Simulation summary

Compound  System  Theory  Remark  Electronic energy of the doublet relative to the quartet [eV]
gaseous MoF2Cl2⁻  quartet, anion of: dichlorodifluoromolybdenum  ωB97M-V//ωB97X-D3(BJ)  the doublet is spin-contaminated, so the true gap may differ much  0.49
gaseous Ta(SH)⁻  quartet, anion of: (sulfanyl)tantalum  r²SCAN-D4//ωB97X-D3(BJ)  the doublet is spin-contaminated, so the true gap may differ much  0.42
gaseous MoCpH⁺  quartet, cation of: (cyclopentadienyl)hydridomolybdenum  PBE0-D3(BJ)//ωB97X-D3(BJ)  -  0.24
gaseous OsF3  name: osmium trifluoride  ωB97M-V//ωB97X-D3(BJ)  the doublet is spin-contaminated, so the true gap may differ much  0.37
gaseous MoCp2F2⁻  quartet, rearranged, anion of: bis(cyclopentadienyl)difluoromolybdenum  r²SCAN-D4//ωB97X-D3(BJ)  -  0.25
gaseous PtF2⁺  quartet, cation of: platinum difluoride  ωB97M-V//ωB97X-D3(BJ)  the doublet is spin-contaminated, so the true gap may differ much  0.36
gaseous MoHF3⁻  quartet, anion of: trifluorohydridomolybdenum  PBE0-D3(BJ)//ωB97X-D3(BJ)  -  0.41
gaseous ZrCpH⁻  quartet, anion of: (cyclopentadienyl)hydridozirconium  B2GP-PLYP-D3(BJ)//ωB97X-D3(BJ)  the doublet is spin-contaminated, so the true gap may differ much; a ground state's spin is unsure  0.15
gaseous Rh(OH)2  name: dihydroxorhodium  B2GP-PLYP-D3(BJ)//ωB97X-D3(BJ)  the doublet is spin-contaminated, so the true gap may differ much  0.33
gaseous Co(O2CH)⁻  quartet, rearranged, anion of: (formato)cobalt  ωB97M-V//ωB97X-D3(BJ)  the doublet is spin-contaminated, so the true gap may differ much  0.52
gaseous Co(MeCp)⁺  quartet, cation of: (methylcyclopentadienyl)cobalt  r²SCAN-D4//ωB97X-D3(BJ)  the doublet is spin-contaminated, so the true gap may differ much  0.20
gaseous CoCp(NH3)⁺  quartet, cation of: ammine(cyclopentadienyl)cobalt  PBE0-D3(BJ)//ωB97X-D3(BJ)  the doublet is spin-contaminated, so the true gap may differ much  0.54
gaseous NiF(OH)⁺  quartet, cation of: fluoro(hydroxo)nickel  B2GP-PLYP-D3(BJ)//ωB97X-D3(BJ)  the doublet is spin-contaminated, so the true gap may differ much  0.00
gaseous TaBr⁺  quartet, cation of: tantalum monobromide  r²SCAN-D4//ωB97X-D3(BJ)  the doublet is spin-contaminated, so the true gap may differ much  0.32
gaseous TaCl(OH)  name: chloro(hydroxo)tantalum  r²SCAN-D4//ωB97X-D3(BJ)  the doublet is spin-contaminated, so the true gap may differ much; a ground state's spin is unsure  0.09